Simulation summary

When Ag6Au2TeSe3 in R3 is calculated with HSE06, the enthalpy of mixing ΔH_mix from the R32 end members Ag3AuSe2 and Ag3AuTe2 is 1.514 meV atom⁻¹.